DFT results

| crystal | case | method | remark | surface stress component parallel to the 5.04 Å lattice vector (positive = tensile) [N/m] | surface stress perpendicular to the 5.04 Å cell edge (tensile positive) [N/m] | shear surface stress abs(f_12) (axis 1 along the 5.04 Å lattice vector) [N/m] |
|---|---|---|---|---|---|---|
| a free-standing (110) film of 6 cation layers cut from tetragonal (P42/nmc) HfO2 | indexed on a 3.6 × 3.6 × 5.2 Å cell, with 4 H2O taken up on each face per 26 Å² cell | r2SCAN+rVV10 | not checked against measurements | -0.86 | 0.50 | 0.16 |